DFT results

Within HSE06, the AlIn2PAs2(10-10) surface (P-3m1) (13.4-Å-thick slab) is found to have a calculated band gap of 0.00 eV.